Simulation summary

DFT-r2SCAN gives PdS (P42/mmc) a plasma frequency of 0.42 eV, an RMS Fermi velocity of 1.48 ×10⁵ m/s, a bulk resistivity × electron mean free path of 480 ×10⁻¹⁶ Ω m², a minimum plasma frequency of 0.40 eV, a highest plasma frequency ω_p in any direction of 0.44 eV and a resistivity–mean free path product along the best axis of 418 ×10⁻¹⁶ Ω m².
DFT-r2SCAN gives orthorhombic Al3RhScY2Ge2 (No. 38) a plasma frequency of 2.68 eV, an RMS Fermi velocity of 4.32 ×10⁵ m/s, a bulk resistivity × electron mean free path of 30.8 ×10⁻¹⁶ Ω m², a minimum plasma frequency of 2.52 eV, a highest plasma frequency ω_p in any direction of 2.96 eV and a resistivity–mean free path product along the best axis of 23.7 ×10⁻¹⁶ Ω m².
DFT-r2SCAN predicts that triclinic Cu5Pd4Ti (No. 2) has a plasma frequency of 3.70 eV, an RMS Fermi velocity of 4.06 ×10⁵ m/s, a bulk resistivity × electron mean free path of 16.0 ×10⁻¹⁶ Ω m², a minimum plasma frequency of 2.85 eV, a highest plasma frequency ω_p in any direction of 4.51 eV and a resistivity–mean free path product along the best axis of 11.3 ×10⁻¹⁶ Ω m².
DFT-r2SCAN gives monoclinic CuPdNi4 (No. 12) a plasma frequency of 5.60 eV, an RMS Fermi velocity of 3.32 ×10⁵ m/s, a bulk resistivity × electron mean free path of 7.86 ×10⁻¹⁶ Ω m², a minimum plasma frequency of 5.49 eV, a highest plasma frequency ω_p in any direction of 5.79 eV and a resistivity–mean free path product along the best axis of 7.47 ×10⁻¹⁶ Ω m².
DFT-r2SCAN predicts that CoRu4Ir4 (I4/mmm) has a plasma frequency of 6.11 eV, an RMS Fermi velocity of 4.80 ×10⁵ m/s, a bulk resistivity × electron mean free path of 6.94 ×10⁻¹⁶ Ω m², a minimum plasma frequency of 5.92 eV, a highest plasma frequency ω_p in any direction of 6.47 eV and a resistivity–mean free path product along the best axis of 6.09 ×10⁻¹⁶ Ω m².
DFT-r2SCAN predicts that orthorhombic AlCuRuSc (No. 47) has a plasma frequency of 5.62 eV, an RMS Fermi velocity of 6.21 ×10⁵ m/s, a bulk resistivity × electron mean free path of 10.3 ×10⁻¹⁶ Ω m², a minimum plasma frequency of 4.68 eV, a highest plasma frequency ω_p in any direction of 6.41 eV and a resistivity–mean free path product along the best axis of 8.42 ×10⁻¹⁶ Ω m².
DFT-r2SCAN gives ScCuZn3 (P21/m) a plasma frequency of 4.46 eV, an RMS Fermi velocity of 5.40 ×10⁵ m/s, a bulk resistivity × electron mean free path of 14.6 ×10⁻¹⁶ Ω m², a minimum plasma frequency of 4.14 eV, a highest plasma frequency ω_p in any direction of 4.76 eV and a resistivity–mean free path product along the best axis of 13.1 ×10⁻¹⁶ Ω m².
DFT-r2SCAN predicts that tetragonal In2AgY (No. 139) has a plasma frequency of 4.71 eV, an RMS Fermi velocity of 8.18 ×10⁵ m/s, a bulk resistivity × electron mean free path of 18.8 ×10⁻¹⁶ Ω m², a minimum plasma frequency of 3.57 eV, a highest plasma frequency ω_p in any direction of 5.19 eV and a resistivity–mean free path product along the best axis of 15.8 ×10⁻¹⁶ Ω m².
DFT-r2SCAN predicts that orthorhombic Ga4Ag2Mg (No. 44) has a plasma frequency of 8.20 eV, an RMS Fermi velocity of 11.8 ×10⁵ m/s, a bulk resistivity × electron mean free path of 8.95 ×10⁻¹⁶ Ω m², a minimum plasma frequency of 6.80 eV, a highest plasma frequency ω_p in any direction of 9.01 eV and a resistivity–mean free path product along the best axis of 7.67 ×10⁻¹⁶ Ω m².
DFT-r2SCAN predicts that trigonal MoVP2 (No. 164) has a plasma frequency of 4.06 eV, an RMS Fermi velocity of 4.40 ×10⁵ m/s, a bulk resistivity × electron mean free path of 14.7 ×10⁻¹⁶ Ω m², a minimum plasma frequency of 3.64 eV, a highest plasma frequency ω_p in any direction of 4.79 eV and a resistivity–mean free path product along the best axis of 10.6 ×10⁻¹⁶ Ω m².
DFT-r2SCAN gives rhombohedral Sn6In12Ag (No. 148) a plasma frequency of 6.10 eV, an RMS Fermi velocity of 9.31 ×10⁵ m/s, a bulk resistivity × electron mean free path of 13.1 ×10⁻¹⁶ Ω m², a minimum plasma frequency of 5.54 eV, a highest plasma frequency ω_p in any direction of 6.37 eV and a resistivity–mean free path product along the best axis of 12.1 ×10⁻¹⁶ Ω m².
DFT-r2SCAN predicts that cubic SnPbO3 (No. 227) has a plasma frequency of 1.53 eV, an RMS Fermi velocity of 1.78 ×10⁵ m/s and a bulk resistivity × electron mean free path of 65.8 ×10⁻¹⁶ Ω m².